reaction CH2CH(a) → CH2C(a) + H(a) on RhSi(011) in the MnP structure with Si termination (axes b < a < c) by rev-vdW-DF2 (remark: not checked against measurements) => reaction energy (each species adsorbed separately) 0.53 eV
the product complex of the gas-phase ligand exchange Ga(C2H5)3 + Al(CH3)3 → Ga(C2H5)2(CH3) + Al(C2H5)(CH3)2, singlet by ωB97M-V//ωB97X-D3(BJ) (remark: not checked against measurements) => enthalpy at 298 K relative to the separated reactants -60.6 kJ/mol
amorphous In2O3, In atom (bonded to 5 O; 3.96 Å from the defect) (the higher in coupling of 2 such) at an O vacancy (charge 0; the missing O was bonded to 3 In; nearest metals In at 1.9 Å, In at 2.4 Å, In at 3.1 Å, In at 3.7 Å and In at 3.8 Å) by HSE06 on r²SCAN geometries (remark: such values missed their lab check, which had only other elements; a learned potential made the glass; the structure isn't a minimum in HSE06; it may ionize in a larger cell; includes a lasting rearrangement of the glass) => quadrupole coupling C_Q of ¹¹⁵In 302 MHz
clean (100)-oriented TiN surface, RuO4 adsorbed on a full inhibitor layer of pivalic acid (bound by tBuCOOH → C5H9O2* + ½ H2; 3.9 per nm²), supercell area of 1.78 nm² by rev-vdW-DF2//r²SCAN+rVV10 (remark: not checked against measurements; its electronic state is in doubt; the adsorbed precursor is ionized, so this holds only at about one per cell; the reference layer relaxed to a lower form) => molecular adsorption energy (negative if bound) -0.89 eV
RuO4 on α-cristobalite SiO2(101) with 2.4 trimethylsiloxy and 2.4 OH groups per nm², intact molecule, surface coverage 0.61 nm^-2 by HSE06-D3//r²SCAN+rVV10 (remark: not checked against measurements; one of several forms of this termination; at best metastable, as a reacted form is lower in r2SCAN+rVV10) => adsorption energy (negative if bound) -0.61 eV
bare GaAs(001)-β2(2×4), reaction SiH4(g) → SiH3* + H* (dissociative adsorption; SiH3 goes to the As atom and H to the Ga atom) at a threefold atom at the trench's edge and the dimer atom that it bears (bare Ga and bare As), surface supercell of 2.55 nm² by HSE06-D3(BJ)//r²SCAN+rVV10 (remark: r2SCAN+rVV10 missed its lab check on barriers) => activation barrier (from the adsorbed state) 1.06 eV, transition-state energy (relative to the separated reactants) 0.60 eV, reverse barrier 1.45 eV, overall barrier (largest rise from any state to a later one) 1.06 eV
NH3 adsorbed on Ru(0001) precovered with 1.3 chd per nm², 1.59 nm² cell, chd: 1,3-cyclohexadiene by rev-vdW-DF2 (remark: the search may have missed a lower arrangement of the layer) => net Bader charge on the adsorbate 0.11 e, work function change on adsorption -0.37 eV, highest harmonic wavenumber of the adsorbate 3423 cm-1
gaseous Ni(OAc)2, name: bis(acetato)nickel by r²SCAN-D4//ωB97X-D3(BJ) (remark: not checked against measurements) => anion vertical detachment energy 1.90 eV
unsupported (112) nanosheet comprising 8 cationic layers of t-Hf0.5Zr0.5O2 (P42/nmc), planes indexed in a 3.6 × 3.6 × 5.2 Å lattice, alternating hafnium and zirconium planes, 2 F replacing oxygen at each of 1 site(s) per 37 Å² per face by r²SCAN on r²SCAN+rVV10 geometries (remark: not checked against measurements) => energy of the crystal that it was cut from relative to the bulk monoclinic (P21/c) phase 114.1 meV per cation
(3-aminopropyl)triethoxysilane adsorbed on bare W(110), intact molecule, surface coverage 0.67 nm^-2 by rev-vdW-DF2 => shortest bond from adsorbate O to surface W 2.24 Å
gas-phase dissociation ZnEt(NEt2)⁻ → ZnEt + NEt2⁻ by ωB97M-V//ωB97X-D3(BJ) (remark: not checked against measurements; the ion is at best metastable) => dissociation energy at 0 K 1.94 eV
uncovered (111) face of rhodium, surface Rh atom (bonded to 9 Rh, and to Cl and Al of the adsorbate; 0.1 Å above the adsorbate-free surface's top heavy atom) beside intact adsorbed AlMe2Cl, adsorbed at an areal density of 1.01/nm² by r²SCAN on r²SCAN+rVV10 geometries (remark: partly dissociated, with a bond stretched by over 18%; at best metastable, as a reacted form is lower) => Bader charge of Rh (ground state) 0.02 e, Bader charge of Rh (with the core hole, counting its charge) -0.08 e
InGaZnO4 with an amorphous structure, O atom (bonded to 2 In, 1 Ga and 1 Zn; to 3 In and 1 Ga without the defect; 2.83 Å from the defect) at an O vacancy holding one H (charge -1; as H on metal; the missing O was bonded to 2 In and 1 Zn; nearest metals In at 1.9 Å, Zn at 2.2 Å, In at 2.2 Å, Ga at 3.3 Å and Ga at 3.6 Å) by DFT (r2SCAN) (remark: such values missed their lab check; a learned potential made the glass; it may ionize in a larger cell; metals trap two of the electrons, and in HSE06 such forms are almost never as stable as charge +1; includes a lasting rearrangement of the glass) => quadrupole coupling C_Q of ¹⁷O 3.55 MHz, field-gradient asymmetry η 0.24
o-HfO2 in Pca21, C interstitial migration, path: the lowest for long-range travel along one line, charge -2 by hybrid DFT (HSE06) (remark: a rival form or path lies close; not checked against measurements) => migration volume (positive if pressure raises the barrier) 4.1 Å³, slope of the migration barrier with tensile biaxial strain in the (001) plane -167 meV/%, slope of the migration barrier with tensile strain under uniaxial stress along [100] -26 meV/%
alpha-Si3N4, Na in an interstitial position by hybrid DFT (HSE06) (remark: this charge state isn't settled) => distance from the Na atom to its nearest neighbour, N (charge -1) 2.36 Å
InAs:Mg (F-43m, N_Mg = 2.8×10²⁰ cm⁻³, 1.56% of In sites), neutral dopants in a periodic supercell, lattice constants fixed at the undoped r2SCAN+rVV10 values, without SOC by LAK on r²SCAN geometries (remark: not checked against measurements) => number of free holes per dopant 1
an O vacancy near the interface of amorphous Hf0.5Zr0.5O2 on amorphous SiO2, 2.7 Å into the amorphous Hf0.5Zr0.5O2 from interface 1, at a site bonded to 2 Hf + 1 Zr, Fermi level at the VBM of amorphous Hf0.5Zr0.5O2, against O2 molecules by hybrid DFT (HSE06) (remark: one site in one model; includes a wider rearrangement of the stack; not converged with the cell's size; not checked against measurements) => formation energy (charge +1) 2.07 eV
the first intermediate in the aqueous cleavage of the Ga-As bond of GaCl2(H2O)-AsH2 (a cluster model of GaAs) by HF, 3 further explicit waters, etchant at 1 mol/L, a path on which the metal first binds the new group; at this point: with the bond whole and a new group other than water on the metal by ωB97M-V/SMD//B3LYP-D4 => Ga-As Wiberg bond order (bond to the leaving group) 0.95, intrinsic atomic orbital charge on the central Ga 0.79 e, intrinsic atomic orbital charge on the leaving As -0.10 e, Ga-F Wiberg bond order (new bond) 0.46
amorphous oxide with a metal composition of In:Ga:Zn = 1:2:1, O atom (bonded to 2 In and 2 Ga; 2.18 Å from the defect) at an O vacancy (charge +2; the missing O was bonded to 1 In and 2 Ga; nearest metals Ga at 2.1 Å, In at 2.4 Å, Ga at 2.5 Å, Ga at 3.2 Å and Ga at 3.4 Å) by LAK on r²SCAN geometries (remark: such values missed their lab check; a learned potential made the glass) => quadrupole coupling C_Q of ¹⁷O 2.89 MHz
4H-SiC in P63mc, defect pair of C-site Cl and a missing Si atom, 4H polytype, charge +2, spin 3/2, on the hexagonal site of Si and the quasi-cubic site of C, about Cs symmetry, nucleus: Si with 4 C at 1.85 to 1.89 Å, 1.85 Å from the atom with the most spin, mean of 2 alike by PBEsol on HSE06 geometries (remark: a state with opposed spins is lower; the ground state is unsure; the isotropic part lacks core polarization) => isotropic ²⁹Si hyperfine coupling a 8.30 MHz, axial ²⁹Si hyperfine coupling b (A∥ = a + 2b) 0.06 MHz
intact O2 molecule in the interstitial space of amorphous In–Ga–Zn oxide (In/Ga/Zn = 1/1/2), void-adjacent site where it sits as triplet O2 in charge state 0, one O not bonded to any metal, the other bonded to Zn at 2.46 Å by hybrid DFT (HSE06) (remark: a learned potential made the glass; not checked against measurements, and a related check on crystals missed; one site in one model) => transition level below conduction band (0/-2) 0.36 eV, transition level below conduction band (0/-1) 0.38 eV, transition level below conduction band (-1/-2) 0.34 eV
wurtzite Ga0.75Sc0.25N containing 8.33 at.% indium relative to total cations, 0 GPa, Ga32Sc12In4N48 quasirandom supercell, single configuration by DFT-PBEsol (remark: not checked against measurements) => lattice constant a 3.296 Å, lattice constant c 5.243 Å
a single Mo adatom at a close-packed step, with Sb in every second site of its edge, of Mo(110) by RPBE (remark: the same calculation in r2SCAN+rVV10 missed its lab check on barriers; the adatom is metastable, as it's lower once it enters or rearranges the surface; the added element's arrangement is assumed) => hopping barrier on the upper terrace 0.551 eV, hopping barrier along the step's foot 0.697 eV, barrier for descending the step by a hop, from its upper edge 2.799 eV, Ehrlich-Schwoebel barrier by a hop (descent saddle less terrace saddle) 2.248 eV, barrier for descending the step by exchange, from its upper edge 1.270 eV, Ehrlich-Schwoebel barrier by exchange (descent saddle less terrace saddle) 0.719 eV
8-formula-unit SrTiO3 perovskite supercell with 4 Ba substituted for Sr, one quasi-random cell, (001) film clamped to the lattice of SrVO3, space group P42mc, pseudocubic axes a ≤ b, single domain at 0 K and fixed strain by DFT (LDA) (remark: the same calculation in r2SCAN+rVV10 missed its lab check; for one orientation of the dopants; the cell is polar, so this may be a frozen ferroelectric's response; omits the quantum motion that keeps real SrTiO3 non-polar) => permittivity between fields of ±1 MV/cm (normal to the film) 25.2, polarization induced by 1 MV/cm (normal to the film, in the stiffer sense) 2.05 μC/cm², energy density stored at 1 MV/cm (normal to the film, in the stiffer sense) 1.02 J/cm³